Al(HPO4)(H2PO4)·H2O in P2_1/c, #14 / r²SCAN+rVV10 shifted to the HSE06 gap / refractive index at long wavelengths 1.56 / electronic permittivity 2.43 / refractive index at 589 nm 1.57 / birefringence at long wavelengths 0.026 / birefringence at 589 nm 0.027 / Abbe number 95
PbCs in I4_1/acd, #142 / r²SCAN shifted to the HSE06 gap / refractive index at long wavelengths 3.30 / electronic permittivity 10.9 / refractive index at 589 nm 3.85 / birefringence at long wavelengths 0.018 / birefringence at 589 nm 0.154 / onset of direct absorption at 1 per μm 1.03 eV
Pb3SI3Br in P2_1/m, #11 / r²SCAN shifted to the HSE06 gap + SOC / refractive index at long wavelengths 2.69 / electronic permittivity 7.21 / refractive index at 589 nm 3.05 / birefringence at long wavelengths 0.126 / birefringence at 589 nm 0.199 / onset of direct absorption at 1 per μm 2.36 eV
magnesium germanium nitride in I-42d, #122 / r²SCAN shifted to the HSE06 gap / refractive index at long wavelengths 2.11 / electronic permittivity 4.46 / refractive index at 589 nm 2.17 / birefringence at long wavelengths 0.043 / birefringence at 589 nm 0.050 / Abbe number 29
AlLi3Rb2O4 in Ibam, #72 / r²SCAN shifted to the HSE06 gap / refractive index at long wavelengths 1.64 / electronic permittivity 2.69 / refractive index at 589 nm 1.66 / birefringence at long wavelengths 0.021 / birefringence at 589 nm 0.024 / Abbe number 53
TlCuScCl6 in C2 / r²SCAN+rVV10 shifted to the HSE06 gap / refractive index at long wavelengths 1.92 / electronic permittivity 3.68 / refractive index at 589 nm 2.07 / birefringence at long wavelengths 0.157 / birefringence at 589 nm 0.313 / onset of direct absorption at 1 per μm 2.39 eV
HfK4S4 in P-1, #2 / r²SCAN+rVV10 shifted to the HSE06 gap / refractive index at long wavelengths 1.86 / electronic permittivity 3.48 / refractive index at 589 nm 1.93 / birefringence at long wavelengths 0.030 / birefringence at 589 nm 0.035 / Abbe number 19
Ge(N2H6)F6·H2O in Pnma, #62 / r²SCAN+rVV10 shifted to the HSE06 gap / refractive index at long wavelengths 1.46 / electronic permittivity 2.14 / refractive index at 589 nm 1.47 / birefringence at long wavelengths 0.003 / birefringence at 589 nm 0.003 / Abbe number 100
Lu2Zr2O7 in C2/m / r²SCAN shifted to the HSE06 gap / refractive index at long wavelengths 1.87 / electronic permittivity 3.49 / refractive index at 589 nm 1.90 / birefringence at long wavelengths 0.029 / birefringence at 589 nm 0.030 / Abbe number 44
Ba3IrO6 in C2/m / r²SCAN shifted to the HSE06 gap / refractive index at long wavelengths 2.27 / electronic permittivity 5.14 / refractive index at 589 nm 2.57 / birefringence at long wavelengths 0.070 / birefringence at 589 nm 0.188 / onset of direct absorption at 1 per μm 2.33 eV
La2O2(O2) in Immm / r²SCAN shifted to the HSE06 gap / refractive index at long wavelengths 1.91 / electronic permittivity 3.66 / refractive index at 589 nm 1.94 / birefringence at long wavelengths 0.036 / birefringence at 589 nm 0.039 / Abbe number 41
K3PdRh3O8 in R-3m / r²SCAN shifted to the HSE06 gap / refractive index at long wavelengths 2.46 / electronic permittivity 6.04 / refractive index at 589 nm 3.08 / birefringence at long wavelengths 0.567 / birefringence at 589 nm 1.211 / onset of direct absorption at 1 per μm 2.03 eV